Calculated properties

Crystal; Symmetry; Case; Theory; Remark; Result
Ni3Si4; C2/m; -; r2SCAN meta-GGA; -; "density 5.481 g/cc; average nearest-neighbor distance 2.304 Å; a-axis lattice constant 10.78 Å; unit-cell parameter b 3.612 Å; unit-cell parameter c 4.633 Å; β angle of the conventional unit cell 104.3 °"
BeCdSnPbAs4; I-4; -; r2SCAN meta-GGA; -; enthalpy of formation -0.15 eV per atom
PuIn; P4/mmm; -; BLYP; doubtful: it includes the strain energy of another functional's geometry; enthalpy of formation -0.18 eV per atom
PbSnSSe(11-20); R3m; 8.4-Å-thick slab; r2SCAN meta-GGA; doubtful: the cells may differ in a second way, such as a distortion that only some of them made, so their differences needn't come from the stated change; electron affinity (EA) 3.36 eV